DFT results

Compound, Space group, Case, Method, Result
PtPd2Zn6, C2/m, -0.75% equibiaxial strain in (001), r²SCAN, largest Pd–ligand distance in the first coordination shell 2.866 Å; strain component in the direction normal to (001) 1.234 %
W4NiGaS8, F-43m, -, PET-OMat-S (machine-learned potential), average volume per atom 17.5 Å^3/atom
CSi7, P-4m2, [110] axis strained uniaxially by -1.5%, GGA-PBEsol, average volume per atom 17.1 Å^3/atom
Ru2Ta2C3, C2/m, -, MACE-MPA-0 (machine-learned potential), lowest optical phonon frequency at Γ (imaginary shown as negative) 93.30 cm^-1
RuCo4Al5, Cmmm, -2.4% biaxial strain in the (001) plane, LAK, DOS near E_F (about ±0.2 eV) 0.240 states/eV per atom
carbon tet, Cmc21, -, HSE06+D3, calculated lowest direct bandgap 6.302 eV
SrCaCo8Sn4, I422, -, PBEsol+DMFT, maximum long-time d-shell magnetic moment in the paramagnetic phase 0.693 Bohr magnetons; largest instantaneous d-shell moment m_inst 1.532 Bohr magnetons; ratio of the quasiparticle effective mass to the band mass 2.169
Al3Ga2P2As3, Cm, -, SevenNet-0 (machine-learned potential), elastic Debye temperature θ_D 354.5 K
Cr2Hf2C3, C2/m, -, PET-OMat-S (machine-learned potential), E_f -0.61 eV/atom
ZnPbTi4N2, P-6m2, -, optB88-vdW, E_f -1.07 eV/atom
Hf3Zr2N4, C2/m, "+2.4% biaxial strain parallel to (001), zero out-of-plane strain", r²SCAN, "DOS near E_F (about ±0.2 eV) 0.390 states/eV per atom; energy relative to the unstrained structure 24.19 meV/atom; average in-plane normal stress (+ tensile, − compressive) 11.87 GPa"
Mg3HgSSe3, Pm, -, r²SCAN, threshold energy for strong absorption (10 per micrometer) 2.738 eV; R(589 nm) 20.10 %; index of refraction at 589 nm 2.606; Im(ñ) at 589 nm 0.206; index of refraction at 193 nm 2.402; Im(ñ) at 193 nm 1.670